{"formula": "clean (111) surface of copper in comparison with amorphous InGaZnO4 bearing 6.9 OH per square nanometer", "case": "initial uptake of HfCl4 after the inhibitor (dimethylamino)trimethylsilane (100 Pa; a full layer wherever it stays), 10 Pa precursor partial pressure", "xc": "transition-state theory on r2SCAN+rVV10 (no better than guessing on published processes)", "remark": "this method missed its lab check on sticking probabilities; first steps on ideal surfaces, not a film's selectivity; one patch of a glass that a learned potential made; the limits are for a further step that takes 1 s or no time; the slab has a lower form; this approach missed its lab check on selectivity", "lower bound on log10(r_uptake on Cu(111) / r_uptake on InGaZnO4) at 150 °C": 15.8, "lower bound on log10(r_uptake on Cu(111) / r_uptake on InGaZnO4) at 250 °C": 10.8, "lower bound on log10(r_uptake on Cu(111) / r_uptake on InGaZnO4) at 350 °C": 7.5, "upper estimate of log10 of the uptake rate on Cu(111) relative to InGaZnO4 at 150 °C": 24.2, "upper estimate of log10 of the uptake rate on Cu(111) relative to InGaZnO4 at 250 °C": 20.7, "upper estimate of log10 of the uptake rate on Cu(111) relative to InGaZnO4 at 350 °C": 18.3}